DFT results

formula  case  theory  remark  dopant site energy relative to the mid-film position (negative = more stable) [eV per Al]
unsupported 6-cation-layer ZrO$_{2}$ (101) slab cleaved from the tetragonal P42/nmc phase  indexed on a 3.6 × 3.6 × 5.2 Å cell, bare, doped with 1 Al for Zr and 1 interstitial H per 45 Å² cell, dopants in the second cation layer  r2SCAN+rVV10  this method missed its lab check; the doped film is only metastable with the dopants in the middle  -0.508
unsupported 6-cation-layer HfO$_{2}$ (101) slab cleaved from the tetragonal P42/nmc phase  indexed on a 3.6 × 3.6 × 5.2 Å cell, bare, doped with 1 Al for Hf and 1 F for O per 45 Å² cell, dopants in the second cation layer  r2SCAN+rVV10  this method missed its lab check; the doped film is only metastable; the doped film is only metastable with the dopants in the middle  -0.241